Calculated properties

PbGeSi₄ (space group Cm) by r2SCAN -> lowest ω_opt(Γ) (< 0 if imaginary) 66.59 cm-1, average κ_L at room temperature 24.77 W/m-K, direction-averaged lattice contribution to the thermal conductivity at room temperature with every element isotopically pure 25.75 W/m-K
AgCuHgSnS₄ (space group I-4), +0.5% biaxial strain in the (100) plane by PBEsol -> strain energy 0.179 meV per atom, average of the two in-plane principal stresses (tension taken as positive) 0.263 GPa